{"compound": "w-aluminum nitride", "system": "substitutional yttrium impurity at the aluminum site adjacent to an aluminum vacancy, charge 0, spin 3/2, about Cs symmetry, nucleus: Al with 4 N at 1.82 to 1.89 Å, 3.19 Å from the atom with the most spin, mean of 2 alike", "method": "DD-PBE0 on HSE06 geometries", "remark": "the isotropic part lacks core polarization", "isotropic component of the aluminum-27 hyperfine interaction [MHz]": -8.88, "²⁷Al dipolar hyperfine coupling b (A_∥ = a_iso + 2b) [MHz]": 0.38}
{"compound": "monoclinic hafnia", "space_group": "P2_1/c, No. 14", "system": "substitutional aluminum impurity at the hafnium site adjacent to a substitutional niobium impurity at the hafnium site, charge +1, spin 1/2, about C1 symmetry, nucleus: Al with 6 O at 1.84 to 2.09 Å, part of the defect, 2.07 Å from the atom with the most spin", "method": "r²SCAN on HSE06 geometries", "remark": "a lower, rearranged state exists; the isotropic part lacks core polarization", "isotropic component of the aluminum-27 hyperfine interaction [MHz]": -17.0, "²⁷Al dipolar hyperfine coupling b (A_∥ = a_iso + 2b) [MHz]": 0.68}